formula  system  method  maximum site-projected spin moment [μB]  strain energy per atom [meV per atom]  mean in-plane 2D stress (positive = tensile) [N/m]
CrCl3  sheet, -1.5% biaxial strain in its plane  GGA-PBEsol  2.826  3.144  -0.791